First-principles data

CsCl-type CaPd (Pm-3m) was studied in PBEsol, where its V/N equals 21 A^3/atom.

Within RS-DDH, SrLaZnNbO6 (P1) is found to have a theoretical smallest direct gap of 5.398 eV.

Within LDA, Ag2GaSn (P4/mmm) is found to have a ΔHf of 0.1 eV/atom.

Within r2SCAN, Y2NiZnSi2 (Pmm2) (under 7.5 GPa) is found to have a cell parameter a of 3.940 angstrom, a b-axis length of 3.923 angstrom, a c lattice constant of 6.874 angstrom, a ρ_calc of 5.596 g/cm3, a ⟨dNN⟩ of 2.487 angstrom and a smallest first-neighbour distance of zinc of 2.327 angstrom.